At the PBEsol+DMFT level, Rb replacing Cs in NiCs₂P₂S₆ (space group P2₁/c) (1-in-8 replacement) shows a largest screened d-shell local moment in the paramagnetic phase of 1.819 μ_B and a largest instantaneous d-shell magnetic moment of 1.880 μ_B.
At the r2SCAN level, HgEu (110) (space group Pm-3m) (thickness t = 8.1 Å) shows a γ_surf of 0.68 J m-2.
At the PBEsol level, BiCaO₂I (100) (space group I4mm) (thickness t = 9.9 Å) shows a γ_surf of 0.77 J m-2.
According to HSE06, the (11-20) surface of InGa3AsSb3 (space group R3m) (8.6 Å film) has a VBM depth below vacuum of 5.02 eV.
At the PBEsol level, Se substituting for O (4-fold site) in hexagonal Gd2O3 (space group P-3m1) (1 in 18) shows a lattice parameter a of 3.790 angstrom, a length of lattice vector c of 5.893 angstrom, an average distance from the impurity site to the 4 nearest atoms of 2.674 angstrom and a change in cell volume per atom of 5.855 %.
At the HSE06 level, tantalum nitride (110) (space group I4₁md) (thickness t = 13.3 Å) shows a CBM depth below vacuum of 2.36 eV.
At the PBEsol level, Cu₂Ca₄SO₅ (space group C2/m) shows an enthalpy of formation of -2.08 eV atom⁻¹.
According to PBE0, neutral interstitial N in Mo₂N₃ (space group Cm) (30 atoms per supercell) (remark: doubtful: the moment doesn't fit the electron count, so bands are partly filled on this k-mesh) has a total spin magnetic moment of the cell of 1.25 μ_B and a maximum atom-resolved spin moment of 0.564 μ_B.
According to r2SCAN, Au₂NiMg₄ (10-10) (space group R-3m) (thickness t = 3.9 Å) has a WF of 3.55 eV.
According to HSE06, ZnSnO₂ (010) (space group Pm) (thickness t = 15.3 Å) has a VBM depth below vacuum of 4.66 eV.
According to PBEsol, BiAg₅Te₆ (010) (space group C2/m) (thickness t = 18.6 Å) has a γ_surf of 0.50 J m-2.
At the HSE06 level, Pd₂Ta (001) (space group I4/mmm) (thickness t = 8.4 Å) (remark: doubtful: it includes the strain energy of another functional's geometry) shows a γ_surf of 2.27 J m-2.
At the SevenNet-0 (machine-learned potential) level, Al₃Au₄ (space group Fmmm) shows a cell volume per atom of 17.1 A^3/atom.
According to SCAN+rVV10, Sn₄Ir₄Ti₄Li₃Na (space group P-43m) has a strong optical absorption onset E_onset at 10 μm⁻¹ of 1.711 eV, a 589 nm reflectivity of 55.15 %, an index of refraction n for 589 nm light of 6.008, a 589 nm extinction coefficient of 2.114, an index of refraction n for 193 nm light of 1.807 and a 193 nm extinction coefficient of 2.174.
At the r2SCAN level, a neutral Li vacancy in Rb2LiLuCl6 (space group Fm-3m) (40-atom cell, from the pure elements) (remark: doubtful: it includes the strain energy of another functional's geometry) shows an energy of formation of 5.24 eV.
At the r2SCAN+rVV10 level, Cu₄Ag₂Ni (11-20) (space group R3m) (thickness t = 5.3 Å) shows a WF of 4.36 eV.
At the MACE-MPA-0 (machine-learned potential) level, a neutral Cl vacancy in Rb2MnHgCl6 (space group R-3) (30-atom cell, from the pure elements) (remark: not the ground state) shows an energy of formation of 1.30 eV.
At the r2SCAN level, Al₂Sr₃Ge₂ (010) (space group Immm) (thickness t = 7.2 Å) shows a nearest-neighbor distance averaged over all atoms of 2.845 angstrom, an extent of the slab's atomic coordinates along the surface normal of 5.394 angstrom and a shortest interatomic distance of 2.500 angstrom.
According to PBEsol, Co₆FeMn₅ (space group Cmmm) has a magnetic moment per atom of 2.06 Bohr magnetons per atom.
At the r2SCAN+D3(BJ) level, As replacing Te (site 3 of 3) in TiHf₂Se₃Te₃ (space group P3m1) (1-in-12 replacement) shows an average DOS within approximately ±0.4 eV of the Fermi level of 0.203 states/eV per atom.
According to PBEsol, ZnMg₃S₃Te (space group Pm) has a cell volume per atom of 23.9 A^3/atom.
At the SevenNet-l3i5 (machine-learned potential) level, Y₃Si (space group Pnma) shows a modulus of rigidity (Hill average) of 19.72 GPa, a VRH-averaged elastic modulus E of 53.01 GPa, a Poisson's ratio ν_H in the Hill approximation of 0.344, an isotropic aggregate V_P of 4.317 km/s, an aggregate shear-wave velocity V_S of 2.106 km/s and a Debye temperature from elastic wave velocities of 233.3 K.
According to PET-MAD-S 1.6 (machine-learned potential), Re₆VTa₄Si (space group Amm2) has a cell volume per atom of 15.3 A^3/atom.
According to v2-sregTM, ZnCuPdCa (11-20) (space group R3m) (thickness t = 8.5 Å) has a WF of 3.92 eV.